First-principles data

Task: estimate the r2SCAN on r2SCAN+rVV10 geometries result for a surface Mo atom (bonded to 10 Mo, and to O and C of the adsorbate; 0.1 Å above the adsorbate-free surface's top heavy atom; one of 3 alike) beside intact adsorbed W(CO)6 on bare Mo(110) slab (adsorbate coverage of 0.89 per nm²) (remark: partly dissociated, with a bond stretched by over 18%).
Answer: Bader charge of Mo (ground state) 0.32 e, Bader charge of Mo (with the core hole, counting its charge) -0.12 e and range of the initial-state Mo 3d5/2 shifts over the like atoms (highest less lowest) 0.09 eV